First-principles data

HfZrVSe$_{6}$, ultrathin sheet, +1% in-plane biaxial strain by PBEsol (remark: doubtful) => work function 5.50 eV
WNbS$_{2}$Te$_{2}$, ultrathin sheet by LDA (remark: doubtful) => work function 5.03 eV